Computed values

Q: What does G0W0@ωB97X-D3(BJ)//ωB97X-D3(BJ) give for gaseous RuHF2 (name: difluorohydridoruthenium) (remark: not checked against measurements)?
A: The binding energy of occupied level 7 (counted from the highest, with levels of like energy grouped) is 14.3 eV, the binding energy of occupied level 8 (counted from the highest, with levels of like energy grouped) is 14.4 eV, the binding energy of occupied level 9 (counted from the highest, with levels of like energy grouped) is 14.7 eV, the binding energy of occupied level 10 (counted from the highest, with levels of like energy grouped) is 14.8 eV, the binding energy of occupied level 11 (counted from the highest, with levels of like energy grouped) is 16.1 eV and the binding energy of occupied level 12 (counted from the highest, with levels of like energy grouped) is 16.5 eV.

Q: What does G0W0@ωB97X-D3(BJ)//ωB97X-D3(BJ) give for gaseous WOCl4(NHMe2) (name: tetrachloro(dimethylamine)oxotungsten) (remark: not checked against measurements)?
A: The binding energy of occupied level 7 (counted from the highest, with levels of like energy grouped) is 12.9 eV, the binding energy of occupied level 8 (counted from the highest, with levels of like energy grouped) is 14.0 eV, the binding energy of occupied level 9 (counted from the highest, with levels of like energy grouped) is 14.1 eV, the binding energy of occupied level 10 (counted from the highest, with levels of like energy grouped) is 14.4 eV, the binding energy of occupied level 11 (counted from the highest, with levels of like energy grouped) is 14.5 eV and the binding energy of occupied level 12 (counted from the highest, with levels of like energy grouped) is 14.6 eV.

Task: estimate the G0W0@ωB97X-D3(BJ)//ωB97X-D3(BJ) result for gaseous CuCl(NH3) (name: amminechlorocopper) (remark: not checked against measurements).
Answer: binding energy of occupied level 7 (counted from the highest, with levels of like energy grouped) 19.1 eV, binding energy of occupied level 8 (counted from the highest, with levels of like energy grouped) 22.3 eV and binding energy of occupied level 9 (counted from the highest, with levels of like energy grouped) 30.3 eV

Q: What does G0W0@ωB97X-D3(BJ)//ωB97X-D3(BJ) give for gaseous GeH2(tBu) (name: (tert-butyl)dihydridogermanium) (remark: not checked against measurements)?
A: The binding energy of occupied level 7 (counted from the highest, with levels of like energy grouped) is 13.3 eV, the binding energy of occupied level 8 (counted from the highest, with levels of like energy grouped) is 13.9 eV, the binding energy of occupied level 9 (counted from the highest, with levels of like energy grouped) is 15.0 eV, the binding energy of occupied level 10 (counted from the highest, with levels of like energy grouped) is 15.2 eV, the binding energy of occupied level 11 (counted from the highest, with levels of like energy grouped) is 16.9 eV and the binding energy of occupied level 12 (counted from the highest, with levels of like energy grouped) is 17.3 eV.

Task: estimate the G0W0@ωB97X-D3(BJ)//ωB97X-D3(BJ) result for gaseous SiI (name: iodosilylidyne radical) (remark: not checked against measurements).
Answer: binding energy of occupied level 7 (counted from the highest, with levels of like energy grouped) 21.6 eV

Task: estimate the G0W0@ωB97X-D3(BJ)//ωB97X-D3(BJ) result for gaseous ZrCl4 (name: zirconium tetrachloride) (remark: not checked against measurements).
Answer: binding energy of occupied level 7 (counted from the highest, with levels of like energy grouped) 25.1 eV and binding energy of occupied level 8 (counted from the highest, with levels of like energy grouped) 39.1 eV

Q: What does G0W0@ωB97X-D3(BJ)//ωB97X-D3(BJ) give for gaseous SeCl(OSiMe3) (name: chloro(trimethylsiloxo)selenium)?
A: The binding energy of occupied level 7 (counted from the highest, with levels of like energy grouped) is 13.4 eV, the binding energy of occupied level 8 (counted from the highest, with levels of like energy grouped) is 13.8 eV, the binding energy of occupied level 9 (counted from the highest, with levels of like energy grouped) is 14.4 eV, the binding energy of occupied level 10 (counted from the highest, with levels of like energy grouped) is 14.9 eV, the binding energy of occupied level 11 (counted from the highest, with levels of like energy grouped) is 14.9 eV and the binding energy of occupied level 12 (counted from the highest, with levels of like energy grouped) is 16.7 eV.

Q: What does G0W0@ωB97X-D3(BJ)//ωB97X-D3(BJ) give for gaseous BCl3(AsH3) (name: (arsine)trichloroboron)?
A: The binding energy of occupied level 7 (counted from the highest, with levels of like energy grouped) is 15.3 eV and the binding energy of occupied level 8 (counted from the highest, with levels of like energy grouped) is 17.1 eV.

Task: estimate the G0W0@ωB97X-D3(BJ)//ωB97X-D3(BJ) result for gaseous Sc(MeCp)3 (name: tris(methylcyclopentadienyl)scandium) (remark: not checked against measurements).
Answer: binding energy of occupied level 7 (counted from the highest, with levels of like energy grouped) 12.5 eV, binding energy of occupied level 8 (counted from the highest, with levels of like energy grouped) 13.0 eV, binding energy of occupied level 9 (counted from the highest, with levels of like energy grouped) 13.3 eV, binding energy of occupied level 10 (counted from the highest, with levels of like energy grouped) 13.3 eV, binding energy of occupied level 11 (counted from the highest, with levels of like energy grouped) 14.4 eV and binding energy of occupied level 12 (counted from the highest, with levels of like energy grouped) 14.7 eV

Q: What does G0W0@ωB97X-D3(BJ)//ωB97X-D3(BJ) give for gaseous Sn(SH) (name: (sulfanyl)tin) (remark: not checked against measurements)?
A: The binding energy of occupied level 7 (counted from the highest, with levels of like energy grouped) is 15.1 eV and the binding energy of occupied level 8 (counted from the highest, with levels of like energy grouped) is 22.1 eV.

Task: estimate the G0W0@ωB97X-D3(BJ)//ωB97X-D3(BJ) result for gaseous SeH(NCO) (name: hydrido(isocyanato)selenium).
Answer: binding energy of occupied level 7 (counted from the highest, with levels of like energy grouped) 16.8 eV and binding energy of occupied level 8 (counted from the highest, with levels of like energy grouped) 17.8 eV

Task: estimate the G0W0@ωB97X-D3(BJ)//ωB97X-D3(BJ) result for gaseous InMeI (name: iodo(methyl)indium) (remark: not checked against measurements).
Answer: binding energy of occupied level 7 (counted from the highest, with levels of like energy grouped) 13.3 eV, binding energy of occupied level 8 (counted from the highest, with levels of like energy grouped) 14.4 eV, binding energy of occupied level 9 (counted from the highest, with levels of like energy grouped) 20.3 eV, binding energy of occupied level 10 (counted from the highest, with levels of like energy grouped) 22.1 eV and binding energy of occupied level 11 (counted from the highest, with levels of like energy grouped) 24.8 eV

Task: estimate the G0W0@ωB97X-D3(BJ)//ωB97X-D3(BJ) result for gaseous Al(iPr)Cl (name: chloro(isopropyl)aluminium) (remark: not checked against measurements).
Answer: binding energy of occupied level 7 (counted from the highest, with levels of like energy grouped) 13.6 eV, binding energy of occupied level 8 (counted from the highest, with levels of like energy grouped) 13.9 eV, binding energy of occupied level 9 (counted from the highest, with levels of like energy grouped) 13.9 eV, binding energy of occupied level 10 (counted from the highest, with levels of like energy grouped) 14.3 eV, binding energy of occupied level 11 (counted from the highest, with levels of like energy grouped) 15.4 eV and binding energy of occupied level 12 (counted from the highest, with levels of like energy grouped) 15.8 eV

Q: What does G0W0@ωB97X-D3(BJ)//ωB97X-D3(BJ) give for gaseous MoO2Cl2(AsH3) (name: (arsine)dichlorodioxomolybdenum) (remark: not checked against measurements)?
A: The binding energy of occupied level 7 (counted from the highest, with levels of like energy grouped) is 12.7 eV, the binding energy of occupied level 8 (counted from the highest, with levels of like energy grouped) is 13.6 eV, the binding energy of occupied level 9 (counted from the highest, with levels of like energy grouped) is 14.1 eV, the binding energy of occupied level 10 (counted from the highest, with levels of like energy grouped) is 14.2 eV, the binding energy of occupied level 11 (counted from the highest, with levels of like energy grouped) is 14.3 eV and the binding energy of occupied level 12 (counted from the highest, with levels of like energy grouped) is 14.4 eV.

Q: What does G0W0@ωB97X-D3(BJ)//ωB97X-D3(BJ) give for gaseous TiCpBr2 (name: dibromo(cyclopentadienyl)titanium) (remark: not checked against measurements)?
A: The binding energy of occupied level 7 (counted from the highest, with levels of like energy grouped) is 11.2 eV, the binding energy of occupied level 8 (counted from the highest, with levels of like energy grouped) is 11.5 eV, the binding energy of occupied level 9 (counted from the highest, with levels of like energy grouped) is 11.6 eV, the binding energy of occupied level 10 (counted from the highest, with levels of like energy grouped) is 14.0 eV, the binding energy of occupied level 11 (counted from the highest, with levels of like energy grouped) is 14.3 eV and the binding energy of occupied level 12 (counted from the highest, with levels of like energy grouped) is 14.6 eV.

Task: estimate the G0W0@ωB97X-D3(BJ)//ωB97X-D3(BJ) result for gaseous BHBr2 (name: dibromoborane) (remark: not checked against measurements).
Answer: binding energy of occupied level 7 (counted from the highest, with levels of like energy grouped) 24.5 eV and binding energy of occupied level 8 (counted from the highest, with levels of like energy grouped) 25.3 eV

Task: estimate the G0W0@ωB97X-D3(BJ)//ωB97X-D3(BJ) result for gaseous La(NCO)3 (name: tris(isocyanato)lanthanum) (remark: not checked against measurements).
Answer: binding energy of occupied level 7 (counted from the highest, with levels of like energy grouped) 26.7 eV, binding energy of occupied level 8 (counted from the highest, with levels of like energy grouped) 27.3 eV, binding energy of occupied level 9 (counted from the highest, with levels of like energy grouped) 28.0 eV, binding energy of occupied level 10 (counted from the highest, with levels of like energy grouped) 28.4 eV and binding energy of occupied level 11 (counted from the highest, with levels of like energy grouped) 33.4 eV

Task: estimate the G0W0@ωB97X-D3(BJ)//ωB97X-D3(BJ) result for gaseous Ir(cod) (name: (1,5-cyclooctadiene)iridium) (remark: not checked against measurements).
Answer: binding energy of occupied level 7 (counted from the highest, with levels of like energy grouped) 8.4 eV, binding energy of occupied level 8 (counted from the highest, with levels of like energy grouped) 8.8 eV, binding energy of occupied level 9 (counted from the highest, with levels of like energy grouped) 9.6 eV, binding energy of occupied level 10 (counted from the highest, with levels of like energy grouped) 9.9 eV, binding energy of occupied level 11 (counted from the highest, with levels of like energy grouped) 10.1 eV and binding energy of occupied level 12 (counted from the highest, with levels of like energy grouped) 11.3 eV

Q: What does G0W0@ωB97X-D3(BJ)//ωB97X-D3(BJ) give for gaseous AlMe(Me-amd) (name: (N,N'-dimethylacetamidinato)(methyl)aluminium) (remark: not checked against measurements)?
A: The binding energy of occupied level 7 (counted from the highest, with levels of like energy grouped) is 12.4 eV, the binding energy of occupied level 8 (counted from the highest, with levels of like energy grouped) is 13.1 eV, the binding energy of occupied level 9 (counted from the highest, with levels of like energy grouped) is 14.0 eV, the binding energy of occupied level 10 (counted from the highest, with levels of like energy grouped) is 14.4 eV, the binding energy of occupied level 11 (counted from the highest, with levels of like energy grouped) is 14.7 eV and the binding energy of occupied level 12 (counted from the highest, with levels of like energy grouped) is 15.0 eV.

Q: What does G0W0@ωB97X-D3(BJ)//ωB97X-D3(BJ) give for gaseous HO2 (name: hydroperoxyl radical) (remark: not checked against measurements)?
A: The binding energy of occupied level 7 (counted from the highest, with levels of like energy grouped) is 19.8 eV, the binding energy of occupied level 8 (counted from the highest, with levels of like energy grouped) is 27.0 eV, the binding energy of occupied level 9 (counted from the highest, with levels of like energy grouped) is 28.2 eV, the binding energy of occupied level 10 (counted from the highest, with levels of like energy grouped) is 36.7 eV and the binding energy of occupied level 11 (counted from the highest, with levels of like energy grouped) is 37.6 eV.

Q: What does G0W0@ωB97X-D3(BJ)//ωB97X-D3(BJ) give for gaseous Fe(acac)3 (name: tris(acetylacetonato)iron) (remark: not checked against measurements)?
A: The binding energy of occupied level 7 (counted from the highest, with levels of like energy grouped) is 11.8 eV, the binding energy of occupied level 8 (counted from the highest, with levels of like energy grouped) is 11.9 eV, the binding energy of occupied level 9 (counted from the highest, with levels of like energy grouped) is 12.2 eV, the binding energy of occupied level 10 (counted from the highest, with levels of like energy grouped) is 12.4 eV, the binding energy of occupied level 11 (counted from the highest, with levels of like energy grouped) is 12.5 eV and the binding energy of occupied level 12 (counted from the highest, with levels of like energy grouped) is 12.6 eV.

Q: What does G0W0@ωB97X-D3(BJ)//ωB97X-D3(BJ) give for gaseous ZrCl3(dmp) (name: trichloro(3-dimethylaminopropyl)zirconium) (remark: not checked against measurements)?
A: The binding energy of occupied level 7 (counted from the highest, with levels of like energy grouped) is 12.3 eV, the binding energy of occupied level 8 (counted from the highest, with levels of like energy grouped) is 12.6 eV, the binding energy of occupied level 9 (counted from the highest, with levels of like energy grouped) is 12.9 eV, the binding energy of occupied level 10 (counted from the highest, with levels of like energy grouped) is 13.4 eV, the binding energy of occupied level 11 (counted from the highest, with levels of like energy grouped) is 13.8 eV and the binding energy of occupied level 12 (counted from the highest, with levels of like energy grouped) is 14.2 eV.

Q: What does G0W0@ωB97X-D3(BJ)//ωB97X-D3(BJ) give for gaseous ZrFCl2 (name: dichlorofluorozirconium) (remark: not checked against measurements)?
A: The binding energy of occupied level 7 (counted from the highest, with levels of like energy grouped) is 15.9 eV, the binding energy of occupied level 8 (counted from the highest, with levels of like energy grouped) is 24.7 eV, the binding energy of occupied level 9 (counted from the highest, with levels of like energy grouped) is 35.1 eV, the binding energy of occupied level 10 (counted from the highest, with levels of like energy grouped) is 38.1 eV, the binding energy of occupied level 11 (counted from the highest, with levels of like energy grouped) is 38.9 eV and the binding energy of occupied level 12 (counted from the highest, with levels of like energy grouped) is 39.6 eV.

Task: estimate the G0W0@ωB97X-D3(BJ)//ωB97X-D3(BJ) result for gaseous Ir(C5Me5)(cod) (name: (1,5-cyclooctadiene)(pentamethylcyclopentadienyl)iridium) (remark: not checked against measurements).
Answer: binding energy of occupied level 7 (counted from the highest, with levels of like energy grouped) 9.5 eV, binding energy of occupied level 8 (counted from the highest, with levels of like energy grouped) 9.6 eV, binding energy of occupied level 9 (counted from the highest, with levels of like energy grouped) 10.8 eV, binding energy of occupied level 10 (counted from the highest, with levels of like energy grouped) 11.8 eV, binding energy of occupied level 11 (counted from the highest, with levels of like energy grouped) 11.9 eV and binding energy of occupied level 12 (counted from the highest, with levels of like energy grouped) 12.1 eV